Within SevenNet-l3i5 (machine-learned potential), FeCo$_3$Ge [No. 63] is found to have a bulk modulus of 217 GPa.
Within PET-OMAD-S (machine-learned potential), BaZnCdGa$_2$ [No. 44] (in the unit cell of BaZnInGa$_2$) is found to have a bulk modulus of 45 GPa.
Cd$_2$Si [No. 225] was studied in PET-OMAD-S (machine-learned potential), where its bulk modulus equals 64 GPa.
B$_2$PSb [No. 156] was studied in PET-MAD-S 1.6 (machine-learned potential), where its bulk modulus equals 136 GPa.
Within PET-OMAD-S (machine-learned potential), AuAg2Sn4 [C2/m] is found to have a bulk modulus of 70 GPa.
Fe$_3$Au$_5$CoNi [No. 6] was studied in EAM (force field), where its bulk modulus equals 158 GPa.
Within SevenNet-l3i5 (machine-learned potential), MnAg$_3$ [No. 221] (in the unit cell of MnPt$_3$) is found to have a bulk modulus of 170 GPa.
Within DFT (r2SCAN), Cr$_6$AlSi [No. 123] (remark: doubtful) is found to have a bulk modulus of 120 GPa.
Zr3Te [I-4] was studied in DFT (r2SCAN), where its bulk modulus equals 111 GPa.
Within PET-MAD-S 1.6 (machine-learned potential), Li$_9$NTe$_3$ [No. 221] is found to have a bulk modulus of 33 GPa.
Cu$_3$BiSe$_4$ [No. 121] was studied in PET-OMat-S (machine-learned potential), where its bulk modulus equals 58 GPa.
Li$_3$NbO$_4$ [No. 121] was studied in DFT-PBEsol, where its bulk modulus equals 64 GPa.
Within DFT (LDA), Pb$_5$SnSe$_3$S$_3$ [No. 123] is found to have a bulk modulus of 62 GPa.
PdSnS [No. 29] was studied in PET-OMat-S (machine-learned potential), where its bulk modulus equals 93 GPa.
Lu$_4$SbSe$_3$ [No. 139] was studied in MACE-MPA-0 (machine-learned potential), where its bulk modulus equals 78 GPa.
Cd$_2$HfZrN$_4$ [No. 10] was studied in DFT-PBEsol, where its bulk modulus equals 190 GPa.
Within DFT-PBEsol, In$_2$SnC [No. 194] is found to have a bulk modulus of 76 GPa.
Within DFT (LDA), GeBi$_2$Sb$_2$S$_7$ [No. 164] is found to have a bulk modulus of 50 GPa.
Within PET-OMat-S (machine-learned potential), NbAgCu$_4$ [No. 216] is found to have a bulk modulus of 146 GPa.
Ti$_2$TaCr [No. 123] was studied in MACE-MPA-0 (machine-learned potential), where its bulk modulus equals 152 GPa.
Within PET-MAD-S 1.6 (machine-learned potential), AuCu$_3$Sn$_4$ [No. 12] is found to have a bulk modulus of 84 GPa.
CoFe$_2$Si [No. 225] was studied in MACE-MPA-0 (machine-learned potential), where its bulk modulus equals 189 GPa.
MgScZr [No. 107] was studied in DFT (r2SCAN), where its bulk modulus equals 61 GPa.
half-Heusler HfPtPb [F-43m] was studied in vdW-DF3-opt2, where its bulk modulus equals 134 GPa.